First-principles data

Ba$_{2}$V$_{3}$O$_{9}$ in No. 4, $\mathrm{La_{Ba}}$ defect (10-fold site), 1-in-4 replacement by HSE06 (remark: doubtful: the run may have ended in a false, metastable or unconverged electronic or spin state) => calculated widest band gap in the vicinity of the Fermi level 1.471 eV, calculated energy gap between occupied and unoccupied states 0.000 eV, largest local magnetic moment (spin contribution) 1.303 Bohr magnetons
TiNb$_{14}$Al in No. 123, $\mathrm{Va_{Nb}}^{0}$ defect (site 2 of 5), 32 atoms per supercell by r2SCAN => electronic density of states near the Fermi level (within about 0.4 eV) 1.044 states/eV per atom
Sr$_{2}$MgAu$_{4}$Ge$_{3}$ in No. 21 by vdW-DF-cx => electronic density of states near the Fermi level (within about 0.4 eV) 0.400 states/eV per atom
ZrMoSeTe$_{3}$ in No. 156, $\mathrm{Va_{Te}}^{0}$ defect (site 3 of 3), 24 atoms per supercell by LDA (remark: doubtful: the average over energy may be far from the value at the Fermi level itself, and can even change the other way) => electronic density of states near the Fermi level (within about 0.4 eV) 0.300 states/eV per atom
EuRu2As2 in I4/mmm, (101) surface, 7.7 Å film by HSE06 => calculated band-gap energy 0.0 eV
EuH$_{2}$ (europium dihydride) in No. 62, (010) surface plane, 5.4 Å slab by r2SCAN => electron affinity (EA) 1.4 eV
orange mercury diiodide in No. 141, 2D form, N = 2 layers by r2SCAN+rVV10 => electron affinity (EA) 4.5 eV
BiSb2GaTe6 in Cm, sheet, 1 layer by BEEF-vdW => VBM depth below vacuum 5.1 eV
Ti2NbRu3 in P4/mmm by r2SCAN+rVV10 => electronic density of states near the Fermi level (within about 0.4 eV) 0.574 states/eV per atom
CoNi4 in I4/m by r2SCAN+rVV10 => electronic density of states near the Fermi level (within about 0.2 eV) 1.135 states/eV per atom, spin polarization P close to the Fermi level -75.96 %, largest local magnetic moment (spin contribution) 1.995 Bohr magnetons
Rh3Al4 in R-3m by MACE-MPA-0 (machine-learned potential) => bulk modulus K 159 GPa
RhCoPt$_{2}$ in No. 166, (11$\bar{2}$0) surface plane, 8.1 Å slab by HSE06 (remark: doubtful) => E$_{vac}$ − E$_{F}$ 4.7 eV
K4Ba4Hg4Bi3Sb in P-43m by PBEsol => v$_{L}$ (polycrystal) 2.584 km/s, transverse wave speed c$_{T}$ in a polycrystalline solid 1.492 km/s, Debye temperature (elastic) 150.8 K
Ba$_{2}$LaTaO$_{6}$ in No. 148, $\mathrm{Pd_{Ta}}$ defect, 1-in-4 replacement by MGGAC => total magnetic moment per cell 1.001 Bohr magnetons, largest local magnetic moment (spin contribution) 0.314 Bohr magnetons
Fe2CoNi4 in I4/mmm, (110) surface, 8.7 Å film by r2SCAN+rVV10 => magnetic moment 1.5 μB/atom
SrMg$_{2}$Zn$_{2}$In$_{2}$ in No. 166, (11$\bar{2}$0) surface plane, 6.9 Å slab by GAM (remark: doubtful: it includes the strain energy of another functional's geometry) => surface energy σ 0.4 J/m2